{"formula": "O-site H (H_O) in a low-density amorphous InGaZnO4 model (5.53 g/cm³)", "case": "Ga-bound H in charge state -1, bond length 1.56 Å, min. H···O separation 2.53 Å", "xc": "DFT-r2SCAN", "remark": "a learned potential made the glass; this method's wavenumbers just missed their lab check", "highest harmonic wavenumber of H [1/cm]": 1864, "Bader atomic charge of H [e]": -0.40}